Relaxed structures from a DFT study of an O vacancy near the interface of SiO2 on the polar faces of 4H-SiC

They can include metastable forms and reference structures, such as a clean host or a free molecule. Learned potentials proposed many of the starting structures, and made any amorphous part.

A reaction's end (C91H10O62Si120), relaxed in r2SCAN:
283
Lattice="11.0972 0 0 -0.4268 11.089 0 -0.8096 0.6209 25.9901" pbc="T T T"
C 4.034 4.639 0.489
C 4.917 1.641 0.635
C 3.156 7.635 0.624
C 10.834 0.12 0.746
C 7.946 1.049 0.723
C 0.956 5.308 0.714
C 6.139 6.865 0.687
C 8.262 9.032 0.695
C 1.869 2.386 0.75
C 10 3.057 0.767
C 7.016 3.896 0.761
C 9.17 6.075 0.799
C 0.17 8.296 0.795
C 5.29 9.821 0.774
C 2.302 10.568 0.75
Si 3.609 2.903 1.224
Si 2.737 5.86 1.162
Si 6.581 2.181 1.335
Si 5.718 5.132 1.276
Si 7.837 7.325 1.339
Si 4.864 8.09 1.326
Si 1.881 8.826 1.337
Si 7.02 10.327 1.261
Si 1.443 0.666 1.37
Si 0.59 3.585 1.371
Si 8.723 4.323 1.372
Si -0.24 6.592 1.425
Si 9.969 9.506 1.366
Si 4.02 11.049 1.352
Si 9.619 1.372 1.48
C 2.74 5.846 3.118
C 6.584 2.154 3.224
C 3.609 2.901 3.154
C 8.725 4.359 3.248
C 5.716 5.113 3.182
C 7.865 7.321 3.223
C 4.869 8.075 3.21
C 1.895 8.809 3.226
C 9.99 9.525 3.249
C 7.024 10.315 3.183
C 4.025 11.039 3.232
C 1.457 0.671 3.251
C 9.592 1.391 3.318
C 0.608 3.612 3.251
C -0.231 6.575 3.279
Si 3.175 1.18 3.849
Si 5.3 3.389 3.833
Si 2.33 4.128 3.813
Si 7.428 5.596 3.843
Si 4.439 6.343 3.815
Si 1.487 7.075 3.844
Si 6.583 8.573 3.829
Si 6.162 0.432 3.853
Si 0.2 1.898 3.912
Si 8.289 2.635 3.879
Si 10.435 4.847 3.882
Si 9.572 7.807 3.879
Si 3.598 9.309 3.858
Si 0.609 10.029 3.874
Si 8.717 10.754 3.89
C 6.165 0.417 5.748
C 5.308 3.38 5.737
C 2.337 4.125 5.727
C 7.437 5.595 5.738
C 4.449 6.343 5.722
C 1.488 7.073 5.742
C 6.586 8.566 5.731
C 3.178 1.173 5.754
C 0.195 1.898 5.788
C 8.292 2.632 5.762
C 10.437 4.85 5.763
C 9.579 7.808 5.764
C 3.603 9.304 5.755
C 0.616 10.03 5.77
C 8.719 10.756 5.773
Si 1.476 0.669 6.4
Si 9.574 1.396 6.384
Si 6.582 2.138 6.374
Si 3.608 2.893 6.382
Si 0.635 3.629 6.378
Si 8.723 4.361 6.369
Si 5.725 5.11 6.357
Si 2.758 5.844 6.378
Si -0.221 6.578 6.368
Si 7.86 7.327 6.36
Si 4.881 8.067 6.368
Si 1.903 8.798 6.386
Si 10.006 9.532 6.396
Si 7.011 10.278 6.393
Si 4.033 11.026 6.387
C 8.731 4.356 8.248
C 5.727 5.11 8.243
C -0.213 6.581 8.246
C 7.862 7.331 8.238
C 1.478 0.669 8.291
C 9.576 1.39 8.258
C 6.582 2.126 8.259
C 3.613 2.885 8.284
C 0.644 3.627 8.258
C 2.76 5.841 8.278
C 4.887 8.063 8.265
C 1.907 8.796 8.279
C 10.01 9.535 8.282
C 7.014 10.279 8.287
C 4.035 11.02 8.286
Si 6.994 3.857 8.841
Si 9.163 6.112 8.83
Si 7.875 0.916 8.92
Si 4.884 1.651 8.94
Si 1.91 2.4 8.926
Si 10.04 3.105 8.855
Si 4.035 4.608 8.919
Si 1.054 5.345 8.912
Si 6.165 6.83 8.891
Si 3.189 7.565 8.918
Si 0.198 8.3 8.904
Si 8.297 9.045 8.907
Si 5.31 9.783 8.925
Si 2.332 10.522 8.918
Si -0.664 11.265 8.912
C 10.055 3.09 10.719
C 6.989 3.845 10.694
C 9.166 6.114 10.68
C 7.882 0.918 10.835
C 1.912 2.406 10.835
C 4.043 4.606 10.828
C 1.058 5.339 10.824
C 6.17 6.826 10.79
C 3.198 7.565 10.827
C 0.198 8.293 10.797
C 8.3 9.042 10.805
C 5.315 9.78 10.833
C 2.331 10.521 10.808
C -0.664 11.271 10.806
C 4.885 1.647 10.87
Si 8.737 4.35 11.114
Si 1.477 0.672 11.419
Si 5.776 5.088 11.399
Si -0.251 6.556 11.403
Si 7.886 7.295 11.397
Si 1.902 8.796 11.428
Si 10.018 9.539 11.409
Si 9.591 1.419 11.467
Si 6.61 2.16 11.462
Si 3.607 2.897 11.505
Si 0.609 3.618 11.465
Si 2.772 5.841 11.464
Si 4.907 8.056 11.474
Si 7.026 10.275 11.457
Si 4.027 10.995 11.485
C 8.747 4.33 12.839
C 1.484 0.672 13.277
C 5.824 5.073 13.281
C -0.274 6.525 13.302
C 7.909 7.263 13.294
C 1.888 8.791 13.305
C 10.025 9.551 13.281
C 6.627 2.169 13.398
C 0.575 3.62 13.423
C 2.796 5.855 13.373
C 4.929 8.049 13.421
C 7.029 10.272 13.353
C 4.027 10.976 13.406
C 9.591 1.441 13.456
C 3.593 2.914 13.468
Si 7.645 5.431 13.812
Si 8.363 2.872 13.901
Si 10.204 4.787 13.865
Si 4.571 6.292 13.946
Si 1.429 7.066 13.907
Si 9.607 7.803 13.854
Si 0.627 10.039 13.901
Si 6.173 0.421 13.982
Si 3.172 1.142 13.972
Si 0.234 1.868 14.01
Si 5.357 3.406 13.979
Si 2.263 4.188 14.048
Si 6.673 8.516 13.986
Si 3.568 9.215 14.042
Si 8.738 10.761 13.965
C 8.728 4.403 15.165
H 1.26 7.141 15.353
O 9.559 7.914 15.486
O 0.684 10.208 15.549
O 6.039 0.426 15.599
O 2.97 1.026 15.606
O 5.52 3.615 15.613
O 4.84 6.159 15.575
O 7.006 8.532 15.621
O 8.749 10.478 15.599
O 0.441 1.655 15.673
O 2.034 4.47 15.667
O 3.349 8.961 15.665
Si 1.546 0.541 16.237
Si 8.508 8.959 16.163
H 8.709 4.446 16.251
Si 5.23 4.908 16.55
H 10.389 1.688 17.094
Si 2.44 5.146 17.091
O 2.481 6.759 17.075
Si 3.103 8.257 17.121
Si 6.218 0.734 17.162
O 7.419 1.806 17.307
O 3.915 4.585 17.435
O 6.341 5.243 17.677
O 8.805 8.838 17.724
O 4.868 1.398 17.793
O 4.561 8.191 17.805
O 1.241 11.499 17.839
O 9.978 1.439 17.935
O 6.139 10.389 17.86
O 2.09 9.092 18.072
O 1.513 4.623 18.305
Si 8.597 2.122 18.372
O 8.788 3.739 18.534
Si 5.626 9.057 18.643
Si 1.482 10.313 18.949
O 9.064 6.438 18.954
Si 8.429 7.943 19.018
O 6.807 8.023 19.054
Si 4.527 2.207 19.167
O 2.963 2.624 19.297
Si 5.979 4.984 19.28
O 5.499 3.45 19.403
Si 1.843 3.737 19.633
Si 8.841 4.953 19.644
O 8.114 1.413 19.749
O 0.063 10.033 19.662
H 4.956 5.906 19.758
O 4.906 9.585 19.977
O 0.421 3.113 20.106
O 7.312 5.098 20.208
O 2.516 10.627 20.179
O 4.915 1.181 20.347
O 9.009 8.681 20.322
Si 4.064 10.756 20.683
Si 10.082 9.769 20.84
O 2.375 4.68 20.87
Si -0.719 3.774 21.096
Si 8.632 1.218 21.264
O 9.283 11.091 21.329
O 9.408 2.597 21.652
O 1.058 6.813 21.729
H 5.447 7.733 21.703
H 5.759 7.073 21.832
Si 1.563 5.315 22.125
O -0.254 9.105 22.11
O 7.329 0.95 22.209
O 4.526 10.639 22.234
O 0.19 4.426 22.313
Si 0.179 7.707 22.762
Si 5.609 11.528 23.069
O 9.957 6.833 23.187
O 2.425 5.467 23.496
O 5.191 1.572 23.821
O 8.814 4.486 24.092
O 1.12 7.942 24.063
O 4.082 3.712 24.206
O 9.736 2.04 24.283
O 5.01 6.006 24.287
O 3.914 8.211 24.261
O 6.655 8.252 24.282
O 2.371 10.138 24.327
O 8.696 10.376 24.324
O 6.154 10.669 24.312
O -0.019 11.253 24.324
O 2.594 1.604 24.362
Si 9.584 5.901 24.455
Si 3.613 5.181 24.58
Si 4.053 2.217 24.739
Si 5.29 7.521 24.807
Si 2.425 8.586 24.77
Si 7.302 9.674 24.833
Si 1.478 11.336 24.898
Si 9.611 11.637 24.869
Si 8.782 3.136 25.026
O 7.429 2.153 25.313
O -0.104 5.674 25.271
O 8.549 6.792 25.341
H 0.98 3.016 25.645
H 6.232 4.501 25.656
H -0.657 8.872 25.69
H 4.449 10.452 25.672

A reaction's end (C91H10O62Si120), relaxed in r2SCAN:
283
Lattice="11.0972 0 0 -0.4268 11.089 0 -0.8096 0.6209 25.9901" pbc="T T T"
C 4.058 4.625 0.504
C 4.933 1.621 0.637
C 3.154 7.611 0.608
C 7.949 1.03 0.747
C 0.956 5.292 0.722
C 6.15 6.858 0.694
C 8.27 9.022 0.696
C 2.312 10.553 0.745
C 10.843 0.107 0.764
C 1.879 2.376 0.75
C 9.995 3.05 0.802
C 7.025 3.883 0.781
C 9.168 6.064 0.827
C 0.173 8.282 0.793
C 5.293 9.806 0.775
Si 3.623 2.887 1.224
Si 2.743 5.842 1.16
Si 5.732 5.125 1.294
Si 4.864 8.076 1.32
Si 1.887 8.81 1.329
Si 7.023 10.312 1.268
Si 1.454 0.655 1.371
Si 6.588 2.168 1.352
Si 0.596 3.571 1.381
Si 8.724 4.316 1.404
Si -0.235 6.58 1.433
Si 7.842 7.32 1.354
Si 9.975 9.495 1.372
Si 4.027 11.035 1.353
Si 9.624 1.357 1.501
C 2.742 5.838 3.117
C 6.587 2.148 3.237
C 3.615 2.892 3.155
C 5.722 5.109 3.193
C 7.866 7.318 3.235
C 4.868 8.067 3.207
C 1.898 8.8 3.221
C 7.026 10.307 3.188
C 4.028 11.031 3.234
C 1.463 0.664 3.253
C 9.595 1.383 3.333
C 0.613 3.604 3.259
C 8.727 4.354 3.271
C -0.229 6.569 3.285
C 9.993 9.517 3.254
Si 5.302 3.384 3.84
Si 2.336 4.121 3.815
Si 4.44 6.338 3.818
Si 1.491 7.068 3.845
Si 6.581 8.568 3.833
Si 6.163 0.425 3.857
Si 3.179 1.174 3.851
Si 0.206 1.891 3.917
Si 8.291 2.629 3.892
Si 10.44 4.841 3.891
Si 7.43 5.593 3.857
Si 9.574 7.801 3.886
Si 3.599 9.303 3.857
Si 0.613 10.022 3.873
Si 8.719 10.745 3.896
C 5.308 3.381 5.741
C 2.34 4.125 5.729
C 7.436 5.596 5.746
C 4.448 6.343 5.724
C 1.489 7.073 5.742
C 6.583 8.565 5.733
C 6.165 0.416 5.75
C 3.18 1.172 5.754
C 0.198 1.896 5.792
C 8.292 2.631 5.771
C 10.439 4.849 5.768
C 9.58 7.806 5.768
C 3.602 9.303 5.754
C 0.618 10.028 5.769
C 8.719 10.753 5.777
Si 1.479 0.668 6.4
Si 9.575 1.395 6.385
Si 6.58 2.138 6.376
Si 3.609 2.893 6.384
Si 0.637 3.629 6.379
Si 8.723 4.362 6.372
Si 5.724 5.112 6.36
Si 2.758 5.844 6.38
Si -0.22 6.578 6.37
Si 7.859 7.328 6.362
Si 4.879 8.066 6.369
Si 1.904 8.798 6.387
Si 10.007 9.531 6.397
Si 7.01 10.277 6.394
Si 4.032 11.025 6.387
C 8.729 4.363 8.249
C 5.723 5.116 8.244
C -0.214 6.586 8.247
C 7.86 7.337 8.238
C 1.479 0.673 8.29
C 9.576 1.396 8.256
C 6.578 2.131 8.258
C 3.611 2.889 8.284
C 0.643 3.633 8.258
C 2.757 5.845 8.279
C 4.883 8.067 8.265
C 1.906 8.801 8.278
C 10.01 9.539 8.281
C 7.012 10.284 8.285
C 4.032 11.024 8.284
Si 10.038 3.113 8.85
Si 6.99 3.863 8.838
Si 9.161 6.121 8.829
Si 7.872 0.923 8.913
Si 4.88 1.655 8.939
Si 1.908 2.405 8.925
Si 4.031 4.613 8.92
Si 1.051 5.351 8.914
Si 6.162 6.836 8.891
Si 3.186 7.569 8.919
Si 0.197 8.305 8.903
Si 8.295 9.051 8.904
Si 5.306 9.788 8.922
Si 2.331 10.527 8.918
Si -0.664 11.271 8.907
C 10.052 3.106 10.71
C 6.984 3.857 10.689
C 9.162 6.13 10.678
C 7.879 0.931 10.821
C 1.906 2.416 10.832
C 4.037 4.616 10.828
C 1.051 5.351 10.827
C 6.166 6.836 10.789
C 3.192 7.573 10.826
C 0.195 8.303 10.794
C 8.295 9.053 10.798
C 5.308 9.789 10.826
C 2.329 10.53 10.808
C -0.666 11.283 10.797
C 4.88 1.656 10.868
Si 8.732 4.365 11.104
Si 1.473 0.682 11.414
Si 9.589 1.438 11.447
Si 5.771 5.099 11.396
Si -0.258 6.571 11.408
Si 7.882 7.308 11.396
Si 1.898 8.805 11.427
Si 10.015 9.552 11.397
Si 7.019 10.289 11.438
Si 6.606 2.171 11.45
Si 3.6 2.907 11.503
Si 0.604 3.63 11.464
Si 2.765 5.85 11.466
Si 4.901 8.065 11.47
Si 4.024 11.004 11.487
C 8.74 4.354 12.828
C 1.48 0.685 13.272
C 5.816 5.087 13.277
C -0.287 6.547 13.314
C 7.901 7.283 13.295
C 1.881 8.803 13.302
C 10.018 9.573 13.263
C 7.021 10.295 13.323
C 9.589 1.472 13.417
C 6.622 2.187 13.379
C 0.567 3.636 13.421
C 2.785 5.866 13.375
C 4.921 8.059 13.415
C 4.027 10.988 13.415
C 3.583 2.926 13.464
Si 7.636 5.448 13.807
Si 8.356 2.892 13.879
Si 10.194 4.803 13.862
Si 4.559 6.302 13.943
Si 1.422 7.081 13.912
Si 9.594 7.835 13.86
Si 0.62 10.053 13.892
Si 8.731 10.804 13.906
Si 6.178 0.444 13.978
Si 3.167 1.154 13.969
Si 0.228 1.881 14.001
Si 5.347 3.416 13.963
Si 6.662 8.545 13.964
Si 3.561 9.221 14.042
Si 2.25 4.201 14.056
C 8.713 4.412 15.15
H 1.262 7.155 15.36
O 9.533 8.007 15.489
O 0.68 10.214 15.54
O 8.735 10.59 15.54
O 6.101 0.483 15.598
O 2.966 1.034 15.602
O 5.499 3.606 15.596
O 4.802 6.149 15.573
O 6.985 8.618 15.595
O 0.433 1.655 15.663
O 2.008 4.474 15.678
O 3.34 8.935 15.659
Si 8.482 9.087 16.111
Si 1.543 0.546 16.23
H 8.688 4.442 16.233
Si 5.188 4.888 16.537
H 10.401 1.573 17.099
Si 2.41 5.123 17.12
O 2.455 6.74 17.109
Si 3.107 8.231 17.118
Si 6.235 0.784 17.169
O 7.481 1.779 17.407
O 3.89 4.562 17.441
O 6.307 5.203 17.647
O 4.908 1.531 17.743
O 8.716 9.101 17.683
O 4.577 8.154 17.779
O 1.241 11.495 17.83
O 6.034 10.432 17.888
O 10.037 1.355 17.969
O 8.745 6.477 18.137
O 2.134 9.101 18.075
O 1.508 4.576 18.348
Si 8.705 2.129 18.407
O 8.955 3.739 18.364
Si 5.576 9.073 18.645
Si 8.384 7.935 18.746
Si 1.487 10.31 18.937
Si 8.88 5.17 19.12
O 6.812 8.123 19.069
Si 4.58 2.24 19.169
O 3.008 2.598 19.293
Si 6.043 5.005 19.272
O 5.525 3.493 19.501
O 0.065 9.964 19.61
Si 1.877 3.684 19.667
H 5.081 5.961 19.814
O 8.296 1.615 19.888
H 10.082 5.424 19.898
O 7.493 5.173 19.99
O 4.813 9.522 19.982
O 9.292 8.15 20.056
O 0.498 3 20.183
O 2.487 10.673 20.183
O 4.985 1.138 20.275
Si 10.072 9.425 20.672
Si 4.046 10.752 20.67
O 2.45 4.584 20.913
O 8.916 10.5 21.027
Si 8.74 0.895 21.262
H 9.5 4.037 21.327
Si -0.439 3.174 21.515
O 0.937 6.488 21.781
O 10.013 1.725 21.859
O -0.244 8.897 21.991
O 7.396 0.837 22.2
Si 1.647 5.096 22.228
O 4.518 10.654 22.22
O 0.542 3.935 22.604
Si 0.163 7.535 22.741
Si 5.637 11.499 23.052
O 9.902 6.76 23.206
O 2.53 5.479 23.53
O 5.245 1.576 23.791
O 1.141 7.866 23.996
O 8.772 4.455 24.119
O 4.135 3.69 24.23
O 2.65 1.557 24.35
O 5.082 5.986 24.312
O 3.925 8.172 24.261
O 6.67 8.25 24.271
O 2.342 10.085 24.312
O 8.694 10.402 24.324
O 6.141 10.649 24.321
O -0.011 11.267 24.326
O 9.757 2.07 24.365
Si 9.539 5.864 24.489
Si 3.69 5.16 24.617
Si 4.101 2.186 24.735
Si 2.418 8.532 24.741
Si 5.315 7.512 24.815
Si 7.31 9.673 24.834
Si 1.493 11.312 24.891
Si 9.623 11.647 24.889
Si 8.76 3.13 25.078
O 7.419 2.138 25.339
O -0.132 5.66 25.283
O 8.51 6.763 25.367
H 0.985 3.01 25.645
H 6.252 4.495 25.677
H -0.661 8.856 25.688
H 4.452 10.438 25.672

A reaction's end (C91H10O62Si120), relaxed in r2SCAN:
283
Lattice="11.0972 0 0 -0.4268 11.089 0 -0.8096 0.6209 25.9901" pbc="T T T"
C 4.035 4.639 0.489
C 4.917 1.641 0.637
C 3.158 7.636 0.625
C 10.834 0.119 0.746
C 7.946 1.049 0.723
C 0.956 5.309 0.714
C 6.14 6.865 0.683
C 8.262 9.029 0.691
C 1.87 2.387 0.75
C 10 3.056 0.767
C 7.016 3.896 0.76
C 9.17 6.075 0.799
C 0.171 8.296 0.795
C 5.29 9.821 0.774
C 2.302 10.569 0.75
Si 3.609 2.903 1.225
Si 2.737 5.86 1.161
Si 6.582 2.181 1.336
Si 5.719 5.132 1.275
Si 7.838 7.324 1.339
Si 4.865 8.09 1.326
Si 1.882 8.827 1.338
Si 7.021 10.326 1.259
Si 1.442 0.667 1.37
Si 0.591 3.585 1.371
Si 8.724 4.323 1.371
Si -0.239 6.592 1.425
Si 9.969 9.506 1.364
Si 4.02 11.049 1.352
Si 9.619 1.371 1.48
C 2.74 5.847 3.117
C 6.585 2.154 3.224
C 3.609 2.901 3.154
C 8.726 4.36 3.248
C 5.717 5.113 3.181
C 7.865 7.321 3.223
C 4.87 8.075 3.21
C 1.896 8.809 3.226
C 9.99 9.525 3.248
C 7.025 10.315 3.182
C 4.025 11.039 3.233
C 1.457 0.671 3.251
C 9.592 1.392 3.317
C 0.608 3.613 3.251
C -0.231 6.575 3.279
Si 3.175 1.181 3.849
Si 5.3 3.389 3.833
Si 2.331 4.128 3.813
Si 7.428 5.596 3.843
Si 4.44 6.343 3.815
Si 1.488 7.075 3.844
Si 6.584 8.574 3.829
Si 6.163 0.432 3.852
Si 0.2 1.899 3.912
Si 8.29 2.636 3.879
Si 10.435 4.847 3.882
Si 9.572 7.807 3.879
Si 3.599 9.309 3.858
Si 0.609 10.029 3.873
Si 8.717 10.754 3.889
C 6.166 0.418 5.747
C 5.308 3.381 5.737
C 2.338 4.126 5.727
C 7.437 5.596 5.738
C 4.45 6.343 5.722
C 1.489 7.074 5.741
C 6.586 8.566 5.731
C 3.179 1.173 5.754
C 0.196 1.898 5.788
C 8.293 2.632 5.762
C 10.438 4.85 5.763
C 9.58 7.808 5.763
C 3.603 9.304 5.754
C 0.617 10.03 5.769
C 8.72 10.756 5.772
Si 1.477 0.669 6.4
Si 9.575 1.396 6.383
Si 6.582 2.138 6.374
Si 3.609 2.893 6.382
Si 0.635 3.629 6.378
Si 8.724 4.361 6.369
Si 5.726 5.111 6.357
Si 2.759 5.844 6.378
Si -0.22 6.579 6.368
Si 7.861 7.327 6.36
Si 4.881 8.067 6.368
Si 1.904 8.798 6.386
Si 10.006 9.532 6.396
Si 7.012 10.278 6.393
Si 4.034 11.026 6.387
C 8.732 4.356 8.248
C 5.728 5.111 8.243
C -0.212 6.581 8.246
C 7.863 7.332 8.238
C 1.479 0.67 8.291
C 9.577 1.391 8.258
C 6.583 2.126 8.259
C 3.614 2.885 8.283
C 0.644 3.628 8.258
C 2.76 5.842 8.278
C 4.888 8.064 8.265
C 1.907 8.797 8.278
C 10.011 9.535 8.282
C 7.015 10.279 8.287
C 4.036 11.02 8.286
Si 6.994 3.857 8.841
Si 9.164 6.112 8.83
Si 7.875 0.917 8.92
Si 4.885 1.652 8.94
Si 1.911 2.401 8.926
Si 10.04 3.105 8.855
Si 4.036 4.608 8.919
Si 1.055 5.346 8.912
Si 6.166 6.83 8.891
Si 3.19 7.566 8.918
Si 0.199 8.301 8.904
Si 8.298 9.046 8.908
Si 5.311 9.783 8.925
Si 2.333 10.523 8.917
Si -0.663 11.266 8.912
C 10.056 3.09 10.719
C 6.99 3.845 10.695
C 9.167 6.115 10.68
C 7.883 0.919 10.835
C 1.914 2.407 10.834
C 4.044 4.607 10.828
C 1.059 5.34 10.824
C 6.171 6.826 10.79
C 3.199 7.566 10.826
C 0.198 8.293 10.796
C 8.301 9.043 10.805
C 5.316 9.781 10.832
C 2.332 10.522 10.807
C -0.663 11.271 10.806
C 4.886 1.648 10.87
Si 8.738 4.35 11.114
Si 1.478 0.673 11.418
Si 5.777 5.089 11.4
Si -0.25 6.557 11.403
Si 7.887 7.295 11.397
Si 1.903 8.797 11.427
Si 10.019 9.54 11.409
Si 9.592 1.42 11.467
Si 6.611 2.16 11.463
Si 3.609 2.898 11.506
Si 0.611 3.619 11.464
Si 2.773 5.843 11.463
Si 4.908 8.056 11.473
Si 7.026 10.276 11.457
Si 4.028 10.996 11.484
C 8.748 4.33 12.839
C 1.485 0.673 13.277
C 5.826 5.074 13.282
C -0.273 6.526 13.303
C 7.911 7.264 13.293
C 1.889 8.793 13.304
C 10.026 9.552 13.282
C 6.627 2.17 13.402
C 0.576 3.621 13.421
C 2.798 5.856 13.372
C 4.93 8.049 13.418
C 7.029 10.272 13.353
C 4.027 10.977 13.405
C 9.591 1.441 13.456
C 3.595 2.916 13.469
Si 7.646 5.432 13.813
Si 8.364 2.872 13.902
Si 10.206 4.787 13.864
Si 4.573 6.293 13.947
Si 1.431 7.067 13.906
Si 9.608 7.804 13.855
Si 0.629 10.04 13.901
Si 6.173 0.421 13.984
Si 3.173 1.144 13.971
Si 0.235 1.869 14.008
Si 5.358 3.408 13.984
Si 2.264 4.19 14.046
Si 6.673 8.516 13.983
Si 3.57 9.215 14.039
Si 8.739 10.761 13.966
C 8.73 4.404 15.165
H 1.262 7.143 15.352
O 9.559 7.913 15.487
O 0.686 10.212 15.549
O 6.034 0.418 15.6
O 2.97 1.029 15.604
O 5.524 3.621 15.618
O 4.842 6.161 15.578
O 7.003 8.531 15.618
O 8.747 10.475 15.6
O 0.44 1.658 15.67
O 2.034 4.475 15.664
O 3.357 8.957 15.66
Si 1.546 0.547 16.236
Si 8.504 8.957 16.163
H 8.711 4.447 16.252
Si 5.23 4.913 16.557
H 10.383 1.686 17.093
Si 2.438 5.148 17.089
O 2.479 6.763 17.076
Si 3.11 8.26 17.118
Si 6.206 0.729 17.164
O 7.411 1.798 17.307
O 3.912 4.588 17.436
O 6.331 5.25 17.694
O 8.789 8.83 17.726
O 4.858 1.401 17.789
O 4.566 8.18 17.804
O 1.235 11.514 17.839
O 9.97 1.43 17.931
O 6.122 10.388 17.872
O 2.114 9.125 18.059
O 1.511 4.606 18.293
Si 8.59 2.111 18.371
O 8.777 3.727 18.535
Si 5.614 9.055 18.655
H 0.364 7.152 18.789
O 9.012 6.418 18.936
Si 1.483 10.327 18.946
Si 8.416 7.935 19.02
O 6.797 8.031 19.082
Si 4.518 2.202 19.168
O 2.953 2.614 19.304
Si 5.968 4.984 19.299
O 5.477 3.454 19.408
H 0.668 7.176 19.463
Si 1.835 3.731 19.629
Si 8.823 4.94 19.645
O 8.108 1.401 19.748
O 0.061 10.046 19.655
H 4.959 5.917 19.792
O 4.883 9.57 19.988
O 0.412 3.11 20.101
O 7.301 5.072 20.228
O 2.506 10.639 20.184
O 4.92 1.174 20.34
O 9.027 8.659 20.318
Si 4.056 10.754 20.688
Si 10.086 9.762 20.832
O 2.362 4.679 20.866
Si -0.727 3.768 21.092
Si 8.628 1.207 21.261
O 9.274 11.075 21.325
O 9.405 2.586 21.648
O 1.068 6.809 21.753
Si 1.557 5.303 22.131
O -0.244 9.102 22.103
O 7.326 0.943 22.209
O 4.516 10.644 22.239
O 0.179 4.42 22.31
Si 0.18 7.708 22.771
Si 5.606 11.526 23.07
O 9.954 6.838 23.189
O 2.418 5.446 23.503
O 5.193 1.57 23.826
O 8.813 4.487 24.092
O 1.115 7.947 24.075
O 4.097 3.712 24.212
O 9.736 2.04 24.282
O 5.005 6.012 24.273
O 3.913 8.215 24.26
O 6.65 8.251 24.265
O 2.372 10.142 24.328
O 8.696 10.375 24.322
O 6.153 10.667 24.313
O -0.019 11.254 24.323
O 2.594 1.608 24.363
Si 9.58 5.902 24.456
Si 3.616 5.178 24.58
Si 4.055 2.217 24.742
Si 5.288 7.522 24.804
Si 2.425 8.591 24.773
Si 7.302 9.671 24.828
Si 1.478 11.34 24.899
Si 9.61 11.637 24.868
Si 8.782 3.136 25.026
O 7.43 2.153 25.313
O -0.108 5.675 25.271
O 8.544 6.794 25.341
H 0.98 3.017 25.645
H 6.233 4.5 25.654
H -0.655 8.872 25.69
H 4.449 10.453 25.672
